Computed values

## bixbyite In2O3 (space group Ia-3), N on O's site next to Zn on In's site, charge -1, spin 1/2, on the In site with 6 O at a mean 2.19 Å, about C1 symmetry, nucleus: In with 1 N at 2.11 Å and 5 O at 2.20 to 2.23 Å, 2.11 Å from the atom with the most spin
PBEsol on HSE06 geometries results
remark: the isotropic part lacks core polarization
indium-115 isotropic HFC constant: -221 MHz
axial hyperfine parameter b for indium-115 (with A∥ = a + 2b): -1.55 MHz

## cubic cadmium telluride, Ge-for-Cd substitution (GeCd)
r2SCAN+rVV10 with HSE06 band edges results
zero-phonon transition energy for electron capture by the q = +1 defect: 0.82 eV
Franck-Condon shift dFC for capture of an electron by a center of charge +1: 0.24 eV
mean phonon energy of the q → q − 1 electron-capture transition with q = +1: 16 meV
lower limit on the Huang–Rhys factor for electron capture by a center of charge +1: 15.5
classical ΔEb for nonradiative electron capture at charge +1: 0.35 eV
PL FWHM (300 K, electron capture, initial charge +1): 0.27 eV